Computed values

1. CaRhPd2B (P4/mmm): r2SCAN absorption of a small sphere in water (400 to 700 nm) 17 μm²/μm³, absorption of a small sphere in water (700 to 1350 nm) 3.5 μm²/μm³